Compound & Symmetry & Functional & Remark & Mixing enthalpy with respect to Pnma LaInO$_3$ and Pnma LaGaO$_3$ [meV atom⁻¹] \\
\hline
La4In3GaO12 & P-1 & B3PW91 & doubtful: it includes the strain energy of another functional's geometry & 14.69 \\